DFT results

At the r2SCAN level, TbAgS2 in P-421m shows a volume of 22 Å³/atom.
According to r2SCAN, for the best-conducting or the mean polarisation, LiGa2Al2 in I4/mmm has an energy of the lowest plasmon for the best-conducting or the mean polarisation of 14.44 eV.
According to r2SCAN, Tl2CaO4 in Cmcm, No. 63 has a density of 8.78 g/cm³, an energy above competing phases of -1 meV/atom and a cohesive energy of 4.01 eV/atom.
According to r2SCAN, Ag2In2SiSe6 in Cc, No. 9 has an electronic permittivity by r2SCAN of 7.31.
According to r2SCAN+rVV10, BaTe in Pm-3m has a calculated band gap of 1.1 eV.
According to r2SCAN, MgGeTeO6 in P312, No. 149 (temperature: 300, carriers: electrons, doping: 19) has an electrons' deformation potential of 6.8 eV, an electronic permittivity, as AMSET was given it of 3.5, a static permittivity, as AMSET was given it of 9.6, a polar phonon's effective energy of 70 meV and a longitudinal modulus, as AMSET was given it of 244 GPa.
According to r2SCAN+rVV10, KSnCl3 in R3c, No. 161 has a highest vibration at Γ, without the longitudinal shift of 259 cm⁻¹, a scattering efficiency of the strongest Raman line between 120 and 400 cm⁻¹ of 805.4 10⁻⁹ per cm and steradian, a scattering efficiency of all the Raman lines between 120 and 400 cm⁻¹, longitudinal ones aside of 2609.0 10⁻⁹ per cm and steradian and a share of the strongest Raman line between 120 and 400 cm⁻¹ in the spectrum's area of 12 %.
According to HSE06, Au2S in Pn-3m, No. 224 has a calculated least direct gap of 2.81 eV and a calculated band gap with spin-orbit coupling of 2.35 eV.
At the r2SCAN+rVV10 level, Ag2PtBr6 in R-3, No. 148 shows a density-of-states mass of the electrons of 5.03 mₑ, an electron mass in the lightest direction of 1.29 mₑ, an electron mass in the heaviest direction of 1.90 mₑ, an electrons' distance to the next band at their edge of 0.44 eV, a density-of-states mass of the holes of 7.96 mₑ and a hole mass in the lightest direction of 2.14 mₑ.
At the r2SCAN level, RbBiMo2O8 in Pccm, No. 49 shows an electron effective mass of 1.40 m_e.
According to r2SCAN, Ba2LuNbO6 in Fm-3m has an electronic permittivity of 4.54, a lowest optical vibration at Γ of -28 cm⁻¹ and a highest vibration at Γ, with the longitudinal shift of 805 cm⁻¹.
According to r2SCAN, ScNbN2 in R3m has a volume of 11 Å³/atom.